Computed values

According to DFT (r2SCAN), B6Ba2CaO12 [R-3] has a static dielectric constant ε0 of 7.2.

According to r²SCAN+rVV10 and r²SCAN, AgAl2CuTe4 [I-4] has a peak center of the strongest Raman line of 134 cm-1, an area percentage of the strongest Raman peak of 59, a scattering efficiency of the strongest Raman-active phonon of 3200 ×10⁻⁹ per cm per sr, a total Raman scattering efficiency S of 5500 ×10⁻⁹ per cm per sr and a mean optical dielectric constant of 8.16.